Formula, Space group, System, Functional, Remark, Result
InAlP2, P-4m2, interstitial Mn, r2SCAN with HSE06 band edges, a lower state may be missing; less sure for a partly filled d or f shell, transition level above valence band (+2/+1) 1.43 eV; transition level below conduction band (+2/+1) 0.84 eV; transition level above valence band (+1/0) 1.96 eV; transition level below conduction band (+1/0) 0.31 eV
ZnSe (zinc monoselenide), -, "Zn vacancy, lowest-energy structure taken separately for each charge", HSE06, not checked against measurements, transition level above valence band (-1/-2) 0.68 eV; pressure coefficient of the transition level's height above the valence band (-1/-2) -11 meV/GPa; pressure coefficient of the transition level's depth below the conduction band (-1/-2) 83 meV/GPa